Calculated properties

DFT-PBEsol gives Ba1 Hf2 O6 Sr1 in P4/mmm a ΔHf of -3.39 eV/atom.